At the r2SCAN+rVV10 level, a bilayer of GaSe-type Ga2SSe (Se-Ga-Ga-S from the bottom) on ZrS2 in AbC BccB stacking (atomic planes listed from the bottom, A/B/C for anions, layers strained to share one in-plane unit cell) (remark: not checked against measurements) shows a vacuum-aligned VBM (upper-side vacuum as zero, at 0.21 of the Γ-to-K path) of -6.285 eV, a wavefunction weight on layer 1 from the bottom at the valence band edge E$_v$ of 8 %, a wavefunction weight on layer 2 from the bottom at the valence band edge E$_v$ of 92 %, a M-point conduction-band minimum (CBM) measured from the upper-surface vacuum level of -5.466 eV, a fraction of the CBM state localized on layer 1 from the bottom of 99 % and a fraction of the CBM state localized on layer 2 from the bottom of 1 %.
At the DD-r2SCAN level, the complex formed by a boron atom occupying an aluminum lattice site and a nitrogen vacancy in wurtzite aluminium nitride (space group P6$_3$mc) (total spin moment of 0 μB in the +1 charge state and 1 μB in the 0 charge state) shows a (+1/0) donor level above the valence band of 5.12 eV and a (+1/0) donor level below the conduction band of 1.53 eV.
According to r2SCAN+rVV10, an F atom (bonded to Ta; one of 2 alike) of intact adsorbed TaF5 on clean α-Al$_2$O$_3$(0001) slab (adsorbed at a surface density of 0.73 × 10¹⁴ per cm²) has a F-Ta bond distance of 1.88 Å and a vertical offset Δz from the highest non-H atom of the pre-adsorption surface of 2.0 Å.
At the DD-r2SCAN + one-dimensional multiphonon theory with HSE06 coupling level, the complex formed by a sulfur atom occupying a nitrogen lattice site and a gallium vacancy in wurtzite gallium mononitride (total spin moment of 1 μB in the -1 charge state and 0 μB in the -2 charge state) (remark: such values missed their lab check badly, and real capture can be far faster) shows a direct nonradiative multiphonon electron capture cross section at T = 300 K, initial charge state -1 of 2.7e-21 cm².
At the RPBE//rev-vdW-DF2 level, the reaction CH3CH2I* → CH2CH2I* + H* on Ir(111) precovered with 1.9 (EtCp) per nm² (1.61 nm² cell) (remark: not checked against measurements) shows an energy of reaction with all species adsorbed separately of 0.07 eV.
At the rev-vdW-DF2 with HSE06 band edges level, a bismuth atom occupying a selenium lattice site in gamma-indium(II) selenide (Wyckoff site 3a, coordination number 3 with In ligands, mean distance 2.65 Å, each chemical potential equal to the energy per atom of the pure element) (remark: not checked against measurements) shows a defect formation energy E^f for a mid-gap Fermi level of 1.81 eV and a favored charge state for the Fermi level at the gap center of -1 e.
According to r2SCAN+rVV10, H2 adsorbed on α-cristobalite SiO2(101) with 4.9 F per nm² (coverage 0.61 per nm², intact) has a net charge of the adsorbed species by Bader partitioning of 0.01 e and a ΔE$_{vac}$ on adsorption of -0.01 eV.
At the PBEsol on r2SCAN+rVV10 geometries level, (In, F) co-doped rutile TiO$_2$ with 1 In replacing Ti and 1 F replacing O in 16 formula units (lowest-energy config. found, stress = 0, SG Cm, ideal rutile axes, a ≤ b) (remark: not checked against measurements) shows a mean Z*$_{aa}$(O) of -2.99 e, an average Z*$_{bb}$(O) of -2.99 e, a mean Born effective charge Z*$_{cc}$ of O of -3.66 e, a mean Z*$_{aa}$(F) of -1.74 e, an average Z*$_{bb}$(F) of -1.74 e and a mean Born effective charge Z*$_{cc}$ of F of -1.71 e.
According to r2SCAN with semicore states, an O atom (bonded to 1 In, 1 Ga and 1 Zn at 1.82 to 2.24 Å) in amorphous multicomponent oxide with In, Ga and Zn cations in a mole ratio of 1:3:2 (defect-free quenched configuration #6) (remark: such values missed their lab check; a learned potential made the glass) has a ¹⁷O quadrupolar coupling constant C_Q of 2.73 MHz.
According to rev-vdW-DF2, CH$_2$OH adsorbate on Ru(0001) predosed with 1.3 dmpd per square nanometre (1.59 nm² cell, dmpd: 2,4-dimethylpentadienyl) (remark: this method missed its lab check on clean surfaces) has a formation energy w.r.t. CH$_4$(g) + H$_2$O(g) + H$_2$(g) of 0.89 eV.
At the r2SCAN+rVV10 level, the band of the bend of SiH bonded to two Cl and Ge (the higher in wavenumber of 2 such; one mode per cell) at the reacting site after the step SiHCl3(g) → SiHCl2* + Cl* (at two bonded surface atoms (bare Ge and bare Ge)) on Si(110) surface with all other sites capped by H (cell area 1.3 nm²) (remark: not checked against measurements; the product may have lower forms) shows an infrared intensity per cell for polarization perpendicular to the surface of 0.8 km/mol.
At the r2SCAN+rVV10//rev-vdW-DF2 level, SiH$_4$ on Si-terminated TaSi$_2$(10$\bar{1}$2) with a preadsorbed N(CH$_3$)$_2$ density of 3.9 × 10¹⁴ cm⁻² (surface cell area 1.53 nm²) (remark: the same calculation in rev-vdW-DF2 missed its lab check on clean surfaces; the layer rearranges into a higher form than its reference, and a lower one may exist) shows a ΔE$_{ads}$ (negative for stable adsorption) of -0.36 eV.
According to HSE06 ΔSCF on r2SCAN geometries, the complex formed by an arsenic atom occupying a silicon lattice site and a beryllium atom occupying a silicon lattice site in 4H-carborundum (4H polytype, charge -1, on the Si site with 4 C at 1.89 to 1.90 Å, atom: As with 4 C at 1.88 to 1.95 Å, part of the defect) (remark: such values missed their lab check) has an As 3d core-level binding energy shift relative to substitutional As on the Si site in charge state +1 of -0.97 eV.
According to r2SCAN+rVV10//rev-vdW-DF2, the reaction Rh(EtCp)(chd)* → Rh(cyclo[C(CHCH3)CHCHCHCH])(chd)* + H* on Rh(111) precovered with 1.3 (EtCp) per nm² (1.57 nm² cell, chd: 1,3-cyclohexadiene) (remark: the same calculation in rev-vdW-DF2 missed its lab check on clean surfaces' barriers; the slab's lower magnetic state isn't used) has an activation energy (E$_a$) relative to the adsorbed reactant state of 0.38 eV and a ΔE$_{TS}$ relative to the clean surface (gas-phase reference for both) of 0.42 eV.
According to TASK, N on O's site near the interface of amorphous HfO2 on amorphous InGa3Zn2O8 (1.5 Å into the amorphous InGa3Zn2O8 from interface 1, at a site bonded to 2 Ga + 1 Hf) (remark: one site in one model; a metastable level in HSE06; the same calculation in HSE06 missed its lab check) has a thermodynamic transition level ε(0/-1) relative to the valence band maximum of amorphous InGa$_3$Zn$_2$O$_8$ of 1.08 eV.
According to DFT-r2SCAN, an O atom (bonded to 3 Ga; 3.87 Å from the defect) at interstitial H (charge +1; as a hydroxyl; nearest metals Ga at 2.5 Å, Zn at 2.6 Å, Zn at 2.9 Å, Zn at 2.9 Å and Zn at 3.0 Å) in amorphous gallium zinc oxide with an atomic Ga:Zn ratio of 1:5 (remark: not checked against measurements; a learned potential made the glass; without the cell's charged background, about 0.2 eV higher per unit of positive charge; with the core hole its sign may differ) has an O 1s XPS binding energy shift (initial-state approximation) referenced to the mean of all O sites in the defect-free film of 0.52 eV and an initial-state contribution to the O 1s binding energy shift, referenced to the same atom with no defect present of 0.18 eV.
According to DFT-r2SCAN, a Ga atom (neighbours O at 1.85, 1.85 and 1.89 Å; nearest metal Ga at 2.82 Å; 1.41 Å from the defect) with the most spin in its sphere at an O vacancy with one H 2.9 Å away (charge 0; as H on metal; the missing O was bonded to 3 Ga; the metals nearest to the vacant site are Ga at 1.4 Å, Ga at 1.8 Å, Ga at 2.6 Å, Ga at 3.4 Å and Ga at 3.5 Å) in amorphous Ga2O3 (remark: a learned potential made the glass; this form is never the stable one in HSE06) has a s-orbital spin population in the atom's PAW sphere of 0.112 electrons, a spin-up minus spin-down p occupancy of the atom's PAW sphere of 0.108 electrons and a d spin density integrated over the atom's PAW sphere of 0.008 electrons.
At the LAK on r2SCAN geometries level, a Ga atom (bonded to 5 O; to 4 O without the defect; 3.02 Å from the defect) at interstitial H (charge -1; as a hydroxyl; nearest metals Ga at 2.4 Å, In at 2.4 Å, Ga at 2.5 Å, Zn at 2.6 Å and Ga at 2.7 Å) in amorphous multicomponent oxide with In, Ga and Zn cations in a mole ratio of 1:4:1 (remark: such values missed their lab check; a learned potential made the glass; metals trap two of the electrons, and in HSE06 such forms are almost never as stable as charge +1) shows a ⁷¹Ga QCC (C_Q) of 14.2 MHz.
At the B3LYP-D4/C-PCM level, the third transition state in the aqueous cleavage of the Ge-Si bond of Ge(OH)2-Si on an edge of a ten-atom cage cut from silicon and capped with H, as on a (100) face, with Si elsewhere (a cluster model of SiGe) by F⁻ (3 further explicit waters, etchant at 1 mol/L, associative path; at this point: H transfer) shows a Ge–Si distance to the leaving group of 4.233 Å and a magnitude of the unstable-mode frequency of 1519 1/cm.
According to r2SCAN+rVV10//rev-vdW-DF2, SiH$_3$ adsorbed at Ni/Si-terminated NiSi(111) with 1.9 nm⁻² of pre-adsorbed Me-amd (1.54 nm² cell, Me-amd: N,N'-dimethylacetamidinate) (remark: the same calculation in rev-vdW-DF2 missed its lab check on clean surfaces; the layer rearranges into a higher form than its reference, and a lower one may exist; the search may have missed a lower arrangement of the layer; the clean surface's cell may differ in width) has a shift in adsorption energy vs. the clean surface (positive if weaker) of 0.35 eV.
At the r2SCAN on HSE06 geometries level, Sc on Hf's site next to Si on Hf's site in HfO2 (space group Pca21) (charge -2, spin 1/2, about C1 symmetry, nucleus: O with 1 Si at 1.68 Å and 2 Hf at 2.17 to 2.22 Å, 1.68 Å from the atom with the most spin) (remark: the electron may be partly the host's own; the sign means little, as η is near 1) shows a C$_Q$(¹⁷O) of 2.99 MHz.
According to HSE06 on r2SCAN geometries, AlP (F-43m) with 6.25% of the P atoms replaced by Ge (1.5×10²¹ cm⁻³) (non-SOC calculation, ordered array of neutral impurities, host at its undoped r2SCAN lattice constants) (remark: not checked against measurements; its carriers are neither clearly free nor bound; the valence band edge is ill-defined) has a computed mean energy of the Ge p level in the gap above the valence band edge of 0.08 eV, a computed Ge-p impurity band bottom relative to E$_V$ of -0.13 eV, a computed E$_{top}$ − E$_{VBM}$ of the Ge p level in the gap of 0.27 eV, an occupation of the in-gap Ge p state of 84 % and a percentage of the Ge p defect level within the gap projected onto Ge of 32 %.
According to RPBE ΔSCF on r2SCAN+rVV10 geometries, a surface Mo atom (bonded to 10 Mo, and to 2 C of the adsorbate; 0.1 Å above the adsorbate-free surface's top heavy atom; one of 3 alike) beside intact adsorbed NiCp2 on clean Mo(110) (adsorbed at a surface density of 0.89 × 10¹⁴ per cm²) (remark: its lab check passed, but had no case like this; partly dissociated, with a bond stretched by over 18%; at best metastable, as a reacted form is lower) has a Mo 3d5/2 BE (vs. E$_F$, one-point calibration to experiment) of 227.77 eV and a ΔE$_B$(Mo 3d5/2) relative to the substrate line of -0.13 eV.
At the harmonic transition-state theory on r2SCAN+rVV10//rev-vdW-DF2 level, AlH$_2$(a) → AlH(a) + H(a) on the Al-terminated (100) face of NiAl (remark: the same calculation in rev-vdW-DF2 missed its lab check on barriers) shows a log10(k$_f$/s⁻¹) at 200 °C of 9.1, a log10(k$_f$/s⁻¹) at 300 °C of 9.7, a log10(k$_f$/s⁻¹) at 400 °C of 10.2 and a common logarithm of the rate constant of the back reaction in s⁻¹ per site, at 300 °C and unit coverages of 7.3.